oxygen on the (111) face of platinum subjected to +2.5% strain was studied in r2SCAN (our DFT code, four layers), where its O adatom adsorption energy (1/4 ML) equals -1.48 eV, its adsorption energy of oxygen on increasing the coverage from 1/4 to 1/2 ML equals -1.03 eV, its adsorption energy of oxygen on increasing the coverage from 1/2 to 1 ML equals 0.0639 eV and its ν(O–surface) at 1/4 ML coverage equals 431 cm⁻¹.
oxygen on the (111) face of aluminum subjected to +0.5% strain was studied in the mean of r2SCAN and BEEF-vdW, where its O adatom adsorption energy (1/4 ML) equals -4.47 eV, its adsorption energy of oxygen on increasing the coverage from 1/4 to 1/2 ML equals -4.84 eV, its adsorption energy of oxygen on increasing the coverage from 1/2 to 1 ML equals -5.13 eV, its Δφ(θ = 1/4 ML) equals -0.05 eV, its ν(O–surface) at 1/4 ML coverage equals 377 cm⁻¹ and its surface–subsurface layer swap energy with adsorbed O equals 0.00 eV atom⁻¹.
the nickel (111) surface with adsorbed O atoms was studied in r2SCAN (VASP), where its O adatom adsorption energy (1/4 ML) equals -2.42 eV, its adsorption energy of oxygen on increasing the coverage from 1/4 to 1/2 ML equals -1.62 eV, its Δφ(θ = 1/4 ML) equals 0.93 eV and its ν(O–surface) at 1/4 ML coverage equals 524 cm⁻¹.
Within the mean of r2SCAN and BEEF-vdW, oxygen on Zr(0001) is found to have an O adatom adsorption energy (1/4 ML) of -6.03 eV, an adsorption energy of oxygen on increasing the coverage from 1/4 to 1/2 ML of -5.86 eV, an adsorption energy of oxygen on increasing the coverage from 1/2 to 1 ML of -5.22 eV, a ν(O–surface) at 1/4 ML coverage of 422 cm⁻¹ and a surface–subsurface layer swap energy with adsorbed O of 0.00 eV atom⁻¹.
O_ads on Os/Pt(111) capped with one monolayer of Re (strain = +2%) was studied in the mean of r2SCAN and BEEF-vdW, where its O adatom adsorption energy (1/4 ML) equals -3.72 eV, its adsorption energy of oxygen on increasing the coverage from 1/4 to 1/2 ML equals -3.60 eV, its adsorption energy of oxygen on increasing the coverage from 1/2 to 1 ML equals -3.28 eV, its Δφ(θ = 1/4 ML) equals -0.10 eV and its surface–subsurface layer swap energy with adsorbed O equals 0.18 eV atom⁻¹.
oxygen on the (111) face of iridium subjected to +0.8% strain was studied in PET-MAD (a learned potential), where its O adatom adsorption energy (1/4 ML) equals -2.78 eV, its adsorption energy of oxygen on increasing the coverage from 1/4 to 1/2 ML equals -2.43 eV, its adsorption energy of oxygen on increasing the coverage from 1/2 to 1 ML equals -1.24 eV and its ν(O–surface) at 1/4 ML coverage equals 466 cm⁻¹.
Within BEEF-vdW (VASP, free layers: 2, k points: 12, layers: 4), the cobalt (0001) surface with adsorbed O atoms is found to have an O adatom adsorption energy (1/4 ML) of -2.44 eV and a Δφ(θ = 1/4 ML) of 0.80 eV.
Within r2SCAN (VASP, four layers), oxygen on Th(111) at +2% strain is found to have an O adatom adsorption energy (1/4 ML) of -5.67 eV, an adsorption energy of oxygen on increasing the coverage from 1/4 to 1/2 ML of -5.63 eV, a Δφ(θ = 1/4 ML) of -0.039 eV and a ν(O–surface) at 1/4 ML coverage of 347 cm⁻¹.
Within the mean of r2SCAN and BEEF-vdW, chemisorbed O on 1 ML of Pd on Ru-covered Ir(111) is found to have an O adatom adsorption energy (1/4 ML) of -0.845 eV, an adsorption energy of oxygen on increasing the coverage from 1/4 to 1/2 ML of -0.169 eV, an adsorption energy of oxygen on increasing the coverage from 1/2 to 1 ML of 1.02 eV, a Δφ(θ = 1/4 ML) of 1.1 eV, a ν(O–surface) at 1/4 ML coverage of 443 cm⁻¹ and a surface–subsurface layer swap energy with adsorbed O of -0.12 eV atom⁻¹.
oxygen on the (111) face of copper subjected to +10% strain was studied in PET-MAD (a learned potential), where its O adatom adsorption energy (1/4 ML) equals -3.17 eV, its adsorption energy of oxygen on increasing the coverage from 1/4 to 1/2 ML equals -2.14 eV, its adsorption energy of oxygen on increasing the coverage from 1/2 to 1 ML equals -0.416 eV and its ν(O–surface) at 1/4 ML coverage equals 191 cm⁻¹.
Within the mean of r2SCAN and BEEF-vdW, oxygen on Re(0001) at -1.3% strain is found to have an O adatom adsorption energy (1/4 ML) of -3.47 eV, an adsorption energy of oxygen on increasing the coverage from 1/4 to 1/2 ML of -3.33 eV, an adsorption energy of oxygen on increasing the coverage from 1/2 to 1 ML of -2.93 eV, a Δφ(θ = 1/4 ML) of 0.14 eV, a ν(O–surface) at 1/4 ML coverage of 560 cm⁻¹ and a surface–subsurface layer swap energy with adsorbed O of 0.00 eV atom⁻¹.
Within PET-MAD (a learned potential), oxygen on a monolayer of Ir on Os on Re(0001) at -4.2% strain is found to have an O adatom adsorption energy (1/4 ML) of -2.32 eV, an adsorption energy of oxygen on increasing the coverage from 1/4 to 1/2 ML of -1.93 eV, an adsorption energy of oxygen on increasing the coverage from 1/2 to 1 ML of -0.215 eV and a ν(O–surface) at 1/4 ML coverage of 523 cm⁻¹.
the O-covered Be–Co–Be(0001) surface under a strain of +10% was studied in PET-MAD (a learned potential), where its O adatom adsorption energy (1/4 ML) equals -5.82 eV, its adsorption energy of oxygen on increasing the coverage from 1/4 to 1/2 ML equals -5.87 eV, its adsorption energy of oxygen on increasing the coverage from 1/2 to 1 ML equals -5.80 eV and its ν(O–surface) at 1/4 ML coverage equals 447 cm⁻¹.
Within r2SCAN (VASP, four layers), oxygen on a monolayer of Ti on Ir on Pt(111) at +0.6% strain is found to have an O adatom adsorption energy (1/4 ML) of -6.98 eV and a Δφ(θ = 1/4 ML) of 0.15 eV.
Within HSE06 (our DFT code), oxygen on Zn_ML/Ru(0001) is found to have an O adatom adsorption energy (1/4 ML) of -1.72 eV, an adsorption energy of oxygen on increasing the coverage from 1/4 to 1/2 ML of -1.23 eV, an adsorption energy of oxygen on increasing the coverage from 1/2 to 1 ML of 0.987 eV and a Δφ(θ = 1/4 ML) of 0.72 eV.
Within PET-MAD (a learned potential), oxygen on a monolayer of Ti on Ir(111) at +8% strain is found to have an O adatom adsorption energy (1/4 ML) of -7.23 eV, an adsorption energy of oxygen on increasing the coverage from 1/4 to 1/2 ML of -7.02 eV, an adsorption energy of oxygen on increasing the coverage from 1/2 to 1 ML of -6.44 eV and a ν(O–surface) at 1/4 ML coverage of 478 cm⁻¹.
oxygen on the (111) face of lead subjected to +1% strain was studied in PET-MAD (a learned potential), where its O adatom adsorption energy (1/4 ML) equals -2.41 eV, its adsorption energy of oxygen on increasing the coverage from 1/4 to 1/2 ML equals -2.50 eV, its adsorption energy of oxygen on increasing the coverage from 1/2 to 1 ML equals -2.72 eV and its ν(O–surface) at 1/4 ML coverage equals 274 cm⁻¹.
Within PET-MAD (a learned potential), the O-covered Mo–Tc–Mo(110) surface is found to have an O adatom adsorption energy (1/4 ML) of -5.29 eV, an adsorption energy of oxygen on increasing the coverage from 1/4 to 1/2 ML of -5.00 eV, an adsorption energy of oxygen on increasing the coverage from 1/2 to 1 ML of -4.45 eV and a ν(O–surface) at 1/4 ML coverage of 490 cm⁻¹.
the O-covered Be–Ni–Be(0001) surface under a strain of +10.5% was studied in PET-MAD (a learned potential), where its O adatom adsorption energy (1/4 ML) equals -5.75 eV, its adsorption energy of oxygen on increasing the coverage from 1/4 to 1/2 ML equals -6.17 eV, its adsorption energy of oxygen on increasing the coverage from 1/2 to 1 ML equals -6.12 eV and its ν(O–surface) at 1/4 ML coverage equals 435 cm⁻¹.
oxygen on a monolayer of Ag on Au(111) was studied in PET-MAD (a learned potential), where its O adatom adsorption energy (1/4 ML) equals -1.44 eV, its adsorption energy of oxygen on increasing the coverage from 1/4 to 1/2 ML equals -0.249 eV, its adsorption energy of oxygen on increasing the coverage from 1/2 to 1 ML equals 1.00 eV and its ν(O–surface) at 1/4 ML coverage equals 372 cm⁻¹.
oxygen on a monolayer of Hf on Rh on Sc(0001) was studied in PET-MAD (a learned potential), where its O adatom adsorption energy (1/4 ML) equals -7.34 eV, its adsorption energy of oxygen on increasing the coverage from 1/4 to 1/2 ML equals -7.06 eV, its adsorption energy of oxygen on increasing the coverage from 1/2 to 1 ML equals -6.73 eV and its ν(O–surface) at 1/4 ML coverage equals 432 cm⁻¹.
oxygen on a monolayer of W on Ru(0001) at +1% strain was studied in BEEF-vdW (Quantum ESPRESSO), where its O adatom adsorption energy (1/4 ML) equals -4.03 eV and its Δφ(θ = 1/4 ML) equals 0.00 eV.
Within r2SCAN (VASP), oxygen on Re_ML/Pt(111) is found to have an O adatom adsorption energy (1/4 ML) of -3.65 eV and an adsorption energy of oxygen on increasing the coverage from 1/4 to 1/2 ML of -3.44 eV.
Within r2SCAN (our DFT code, four layers), oxygen on the (110) face of tungsten subjected to +1% strain is found to have an O adatom adsorption energy (1/4 ML) of -4.41 eV and a Δφ(θ = 1/4 ML) of -0.10 eV.
Within PET-MAD (a learned potential), the O-covered Pt–Cu–Pt(111) surface under a strain of -1.5% is found to have an O adatom adsorption energy (1/4 ML) of -1.75 eV, an adsorption energy of oxygen on increasing the coverage from 1/4 to 1/2 ML of -0.934 eV, an adsorption energy of oxygen on increasing the coverage from 1/2 to 1 ML of 0.188 eV and a ν(O–surface) at 1/4 ML coverage of 467 cm⁻¹.
Within r2SCAN (our DFT code, free layers: 2, k points: 12, layers: 4), oxygen on a monolayer of Al on Ag on Mo(110) at -0.5% strain is found to have an O adatom adsorption energy (1/4 ML) of -4.61 eV and an adsorption energy of oxygen on increasing the coverage from 1/4 to 1/2 ML of -4.76 eV.
Within r2SCAN (our DFT code, four layers), the molybdenum (110) surface with adsorbed O atoms is found to have an O adatom adsorption energy (1/4 ML) of -4.45 eV and a Δφ(θ = 1/4 ML) of -0.0072 eV.
Within HSE06 (VASP), the niobium (110) surface with adsorbed O atoms is found to have an O adatom adsorption energy (1/4 ML) of -5.09 eV and a Δφ(θ = 1/4 ML) of -0.22 eV.
chemisorbed O on 1 ML of Mo on Ag-covered Au(111) was studied in PET-MAD (a learned potential), where its O adatom adsorption energy (1/4 ML) equals -6.61 eV, its adsorption energy of oxygen on increasing the coverage from 1/4 to 1/2 ML equals -5.20 eV, its adsorption energy of oxygen on increasing the coverage from 1/2 to 1 ML equals -4.72 eV and its ν(O–surface) at 1/4 ML coverage equals 438 cm⁻¹.